ZrN [P63/mmc] by DFT-r2SCAN -> density 7.23 g/cm³, energy above competing phases -92 meV/atom, cohesive energy 7.19 eV/atom, states at Fermi level 0.10 per eV per atom; vs measured: ZrN (Fm-3m): density 7290 kg/m³ (theoretical, fully dense); ZrN (NaCl type, Fm-3m): cohesive energy 7.48 eV per atom
Ba3ScInN4 [C2/c] by DFT-r2SCAN -> density 4.83 g/cm³, energy above competing phases 103 meV/atom, cohesive energy 4.41 eV/atom, states at Fermi level 0.31 per eV per atom
CrAgAl2 [P4/nmm] by DFT-r2SCAN -> density 6.00 g/cm³, energy above competing phases 68 meV/atom, cohesive energy 3.48 eV/atom, states at Fermi level 0.23 per eV per atom
SnMoO5 [P-1] by r²SCAN+rVV10 -> density 5.77 g/cm³, energy above competing phases 25 meV/atom, cohesive energy 5.40 eV/atom
Mg3MoN4 [#1] by DFT-r2SCAN -> density 4.56 g/cm³, energy above competing phases 94 meV/atom, cohesive energy 4.65 eV/atom
Co3Cd3In4 [R-3m] by DFT-r2SCAN -> density 7.91 g/cm³, cohesive energy 2.50 eV/atom, states at Fermi level 0.399 per eV per atom
YMnInO5 [#62] by r²SCAN+U -> density 5.92 g/cm³, energy above competing phases 75 meV/atom
ScNb2Pd [P4mm] by DFT-r2SCAN -> density 7.66 g/cm³, energy above competing phases 251 meV/atom, cohesive energy 5.45 eV/atom, states at Fermi level 0.71 per eV per atom